First-principles data

PBE+U predicts that As2V2O7 in P21/c, monoclinic has a magnetic moment of 0.0 μB per atom.